Crystal; Space group; Case; Theory; Result
KCuS; Pnma, orthorhombic; -; r2SCAN meta-GGA; "density 2.54 g/cc; energy relative to competing phases -7 meV atom⁻¹; cohesion energy 3.43 eV/atom"
Al on Al(100) at −2% strain, at 285 K and 0.5 ML/s; -; -; DFT (PBE); "terrace diffusion barrier 0.508 eV; total barrier for downward step crossing 0.563 eV"
molecular pair with SiHCl2NH2 donating a hydrogen bond to NH2(CH3); -; -; B3LYP-D3(BJ); lengthening of the donor's bond on complexation 1.62 pm
PrNiH4; Cmcm, orthorhombic; (010) facet, spin-restricted; r2SCAN meta-GGA; workfunction 3.14 eV